Compound	System	Method	Remark	Result
bare Ru(0001)	reaction Hf(NEtMe)4 → C12H31HfN4* + H* (by C-H scission; Hf(NEtMe)4 = tetrakis(ethylmethylamido)hafnium) at a full inhibitor layer of trimethoxy(propyl)silane (bound by Si(nPr)(OMe)3 → SiC6H15O3* + ½ H2; 1.9 per nm²), 1.57 nm² cell	rev-vdW-DF2//r2SCAN+rVV10	not checked against measurements; the inhibitors move aside, over an unknown barrier	ΔE, separated reactants → adsorbed products -0.18 eV
InGaZnO4 (amorphous)	In atom (bonded to 5 O; to 6 O without the defect; 3.70 Å from the defect) at interstitial H (charge -1; as a hydroxyl; nearest metals Ga at 2.2 Å, Zn at 2.3 Å, Ga at 2.7 Å, Ga at 2.7 Å and In at 3.0 Å)	r2SCAN	such values missed their lab check, which had only other elements; a learned potential made the glass; metals trap two of the electrons, and in HSE06 such forms are almost never as stable as charge +1	QCC C_Q for In-115 267 MHz; EFG asymmetry parameter η 0.49
cleavage of hydrogen from surface-bound CH3CHCHC, with CH2CHCHC and H both staying adsorbed, on tetragonal WSi2(112) terminated by silicon	-	rev-vdW-DF2	-	length of the breaking C-H bond in the transition state 1.49 Å; modulus of the imaginary harmonic frequency of the transition structure on a rigid slab 720 cm^-1; net Bader charge of the adsorbate at the transition state -1.85 e; ZPE correction to the forward barrier -0.15 eV
a-SiO2 with an OH site density of 4.1 sites/nm²	reaction O-H* + Mo(PhEt)2 → O-Mo(PhEt)(PhEt·H)* (Mo(PhEt)2 = bis(ethylbenzene)molybdenum) at a full inhibitor layer of butylphosphonic acid (bound by BuPO3H2 + OH* → PC4H10O3* + H2O; 3.4 per nm²), less one molecule per cell,, 1.45 nm² cell, gas at 10 Pa	transition-state theory on HSE06-D3(BJ)//r2SCAN+rVV10	not checked against measurements; a spectator ligand has slipped on or left its metal; an unconfirmed saddle; one patch of a glass that a learned potential made; the slab has a lower form; with estimated vibrations	lg(r_net / s⁻¹) per site, competing pathways excluded, T = 150 °C -30.3; lg(r_net / s⁻¹) per site, competing pathways excluded, T = 250 °C -24.9; lg(r_net / s⁻¹) per site, competing pathways excluded, T = 350 °C -21.2
reaction Ti(NH3)CpCl3* → Ti(NH2)CpCl3* + H* on N/Ti-terminated TiN(100)	-	harmonic transition-state theory on RPBE//rev-vdW-DF2	-	decadic logarithm of the forward rate coefficient in s⁻¹ at 200 °C 5.7; decadic logarithm of the forward rate coefficient in s⁻¹ at 300 °C 6.9; decadic logarithm of the forward rate coefficient in s⁻¹ at 400 °C 7.6; log10 of the reverse reaction rate per site in s⁻¹ at unit coverages and 300 °C 4.4
reaction Ir(acac)3(g) + AlCl3(g) + 12 H2(g) → IrAl(s) + 15/2 C2H4(g) + 3 HCl(g) + 6 H2O(g)	acac: acetylacetonate	ωB97M-V with measured sublimation enthalpies and rev-vdW-DF2's formation energy of the solid	this method missed its lab check	ΔH_rxn(298 K) 1.42 eV
F-terminated α-Al2O3(0001) (10.2 F/nm²)	ligand transfer F* + AlCl(CH3)2 → CH3* + AlFCl(CH3), which hands CH3 to a top Al atom (originally bonded to 2 O and 2 F), 1.37 nm² cell	RPBE//r2SCAN+rVV10	r2SCAN+rVV10 missed its lab check on barriers; a higher saddle may lie on the way; the starting site has a lower form	Ea from the adsorbed state 0.70 eV; TS energy relative to separated reactants 0.03 eV; ETS − E_products(ads) 0.25 eV; largest cumulative energy rise from any state to a later one on the reaction and desorption pathway 0.70 eV
interstitial H in amorphous Ga-Zn oxide (Ga:Zn = 1:2)	mean over samples	HISS	a learned potential made the glass; not checked against measurements	energy below the CB edge at which the formation energies of the most stable +1 site and the most stable -1 site cross (hydride only for charge -1) -0.09 eV; CTL (+1/-1) depth from the CBM, most stable site at each charge -0.08 eV